{"formula": "silanol-terminated SiO2 (α-cristobalite, (101) face) with 4.9 single ≡Si–OH sites per nm²", "case": "Si atom (in H5HfO3Si; bonded to 3 H and O) of the adsorbed product of the step Hf-O-H* + SiH3(NiPr2) → Hf-O-SiH3* + HNiPr2 (earlier: HfCl4 binds at O-H and loses Cl as HCl, then H2O replaces the grafted group's Cl with OH, releasing HCl (three times)), adsorbed at a surface density of 0.61 × 10¹⁴ per cm²", "xc": "r²SCAN ΔSCF on r²SCAN+rVV10 geometries", "remark": "its lab check passed, but had no case like this; the product may have lower forms", "core-level Si 2p3/2 binding energy (from the vacuum level of the adsorbate-free surface, calibrated to one measured line) [eV]": 107.11, "core-level Si 2p3/2 binding-energy shift (relative to the substrate's own line) [eV]": -1.53, "initial-state part of the Si 2p3/2 shift (relative to the substrate's own line) [eV]": -1.67, "final-state (screening) part of the Si 2p3/2 shift (relative to the substrate's own line) [eV]": 0.14}
{"formula": "Si(100)-(2×1), with one H on each dimer atom", "case": "surface Si atom (bonded to 3 Si, and to O of the adsorbate; level with the adsorbate-free surface's top heavy atom) beside reacted HCHO (turned into CH3O (with H from the slab, on Si)), coverage 0.85 per nm²", "xc": "r²SCAN ΔSCF on r²SCAN+rVV10 geometries", "remark": "other products may be lower", "core-level Si 2p3/2 binding energy (from the vacuum level of the adsorbate-free surface, calibrated to one measured line) [eV]": 104.68, "core-level Si 2p3/2 binding-energy shift (relative to the substrate's own line) [eV]": 0.83, "initial-state part of the Si 2p3/2 shift (relative to the substrate's own line) [eV]": 0.45, "final-state (screening) part of the Si 2p3/2 shift (relative to the substrate's own line) [eV]": 0.38}